Computed values

gaseous Mo(CO)(NH3), name: ammine(carbonyl)molybdenum; binary-encounter-Bethe (BEB) theory on G0W0 levels//ωB97X-D3(BJ) (remark: not checked against measurements); total ionisation cross section σ_ion for 50 eV electrons 15.1 Å²; total ionisation cross section σ_ion for 70 eV electrons 15.5 Å²; total ionisation cross section σ_ion for 100 eV electrons 14.8 Å²; total ionisation cross section σ_ion for 200 eV electrons 11.6 Å²; total ionisation cross section σ_ion for 500 eV electrons 6.83 Å²; total ionisation cross section σ_ion for 1000 eV electrons 4.13 Å²